Calculated properties

Q: What does r2SCAN+rVV10 give for BiSb11 [Cm]?
A: The principal component of the electric field gradient at the bismuth site is -5.89 ×10²¹ V/m², the electric field gradient asymmetry η at the bismuth nucleus is 0.12, the magnitude of C_Q(Bi) is 60.1 MHz and the maximum bismuth nuclear quadrupole resonance (NQR) frequency is 10.0 MHz.

Q: What does r2SCAN give for BaSrPd2 [Pmc21]?
A: The principal component of the electric field gradient at the barium site is -6.22 ×10²¹ V/m², the electric field gradient asymmetry η at the barium nucleus is 0.42, the magnitude of C_Q(Ba) is 35.5 MHz, the maximum barium nuclear quadrupole resonance (NQR) frequency is 18.3 MHz, the principal component of the electric field gradient at the strontium site is -5.15 ×10²¹ V/m² and the electric field gradient asymmetry η at the strontium nucleus is 0.49.